First-principles data

We ran LDA on Ta8C3N5 (No. 25) (Pmm2 configuration, 46% heteroatomic pairs) and found that its density of states within about 0.4 eV of the Fermi level is 0.364 states/eV per atom. When Ba2PbHfO6 (Fm-3m) is calculated with HSE06, the calculated band gap is 3.92 eV.